Calculated properties

Calculations on HfCd₃ (No. 139) with r²SCAN yield a resistivity times mean free path, ρλ (in the basal plane) of 13.18 10⁻¹⁶ Ω m² and a resistivity times mean free path, ρλ (along c) of 10.50 10⁻¹⁶ Ω m². Calculations on Ga2PSb (R-3m) with PW91 yield a resistivity times mean free path, ρλ (in the basal plane) of 8.531 10⁻¹⁶ Ω m² and a resistivity times mean free path, ρλ (along c) of 9.767 10⁻¹⁶ Ω m². Calculations on WSiAs (P4/nmm) with GGA-PBEsol yield a resistivity times mean free path, ρλ (in the basal plane) of 11.41 10⁻¹⁶ Ω m², a resistivity times mean free path, ρλ (along c) of 13.45 10⁻¹⁶ Ω m², a Poisson's ratio (Hill average) of 0.301, a longitudinal speed of sound in a polycrystal of 5.347 km/s, a transverse speed of sound in a polycrystal of 2.855 km/s and an elastic Debye temperature of 383.3 K. Calculations on fluorite-type AuGa₂ (-2.4% uniaxial strain parallel to [001]) with r²SCAN yield a resistivity times mean free path, ρλ (in the basal plane) of 10.30 10⁻¹⁶ Ω m², a resistivity times mean free path, ρλ (along c) of 11.94 10⁻¹⁶ Ω m², an energy relative to the unstrained cell of 0.621 meV/atom and a uniaxial stress, positive in tension of -0.742 GPa. Calculations on Al (Fm-3m) (-0.8% biaxial strain in the (111) plane) with DFT-LDA yield a resistivity times mean free path, ρλ (in the basal plane) of 5.042 10⁻¹⁶ Ω m², a resistivity times mean free path, ρλ (along c) of 4.819 10⁻¹⁶ Ω m², an energy relative to the unstrained cell of 0.798 meV/atom and a mean in-plane stress, positive in tension of -1.362 GPa. Calculations on AgPdSn₂ (No. 164) (fixed AgCuSn₂ cell) with GGA-PBEsol yield a resistivity times mean free path, ρλ (in the basal plane) of 9.476 10⁻¹⁶ Ω m² and a resistivity times mean free path, ρλ (along c) of 13.78 10⁻¹⁶ Ω m². With GGA-PBEsol, we obtain for D022-TiGa₃ a resistivity times mean free path, ρλ (in the basal plane) of 13.78 10⁻¹⁶ Ω m² and a resistivity times mean free path, ρλ (along c) of 15.18 10⁻¹⁶ Ω m². With GGA-PBEsol, we obtain for AlB2-type NbB2 (P6/mmm) (at 4 GPa) a resistivity times mean free path, ρλ (in the basal plane) of 6.148 10⁻¹⁶ Ω m² and a resistivity times mean free path, ρλ (along c) of 5.674 10⁻¹⁶ Ω m².